When the reaction CH3* → CH3(g) (desorption of a radical) at a surface Ga atom at the trench's edge on otherwise pristine GaAs(001)-(2×4)β2 (with a bare neighbouring As atom, 2.55 nm² surface cell) is calculated with r²SCAN+rVV10, the length of the Ga-C bond before it breaks is 1.96 Å.